Computed values

crystal; system; method; remark; result
the reactant complex of the gas-phase ligand exchange RuHF4 + AlH3 → RuH2F3 + AlH2F; quartet; ωB97X-V; -; "r_Al–F (bond formed during the reaction) 1.81 Å; Mayer bond index of the Al-F bond that the reaction creates 0.61"
hydroxylated wurtzite ZnO(0001), with 5.6 bridging OH per nm²; "surface Zn atom (bonded to 4 O; 1.3 Å below the adsorbate-free surface's top heavy atom; one of 3 alike) beside the adsorbed product of the step O-H* + InEt3 → O-InEt2* + C2H6, coverage 0.92 per nm²"; r2SCAN ΔSCF on r2SCAN+rVV10 geometries; "its lab check passed, but had no case like this; the slab has an unscreened polarization field; the product may have lower forms"; final-state relaxation term in BE(Zn 2p3/2) − BE(substrate Zn 2p3/2) 0.19 eV
reaction Mo((CH3)3CN)2(N(CH3)2)2* → Mo((CH3)3CN)(N(CH3)2)2* + (CH3)3CN* on Mo(110) precovered with 2.3 (CH3)3CN per nm²; slab cell with a surface area of 1.75 nm²; rev-vdW-DF2; this method missed its lab check on clean surfaces' barriers; activation energy from the adsorbed reactant 0.97 eV
near-interface Si vacancy, ZrO₂/SiO₂ on (001) Si; 4-fold Si-coordinated site in Si, 7.2 Å away from interface 1, where the upper Si(001) face meets SiO₂; hybrid DFT (HSE06); "one site in one model; the defect moves or rebonds away from this site; this method missed its lab check"; isotropic Si-29 hyperfine coupling constant of the atom with the largest spin density, charge state -1 -296.5 MHz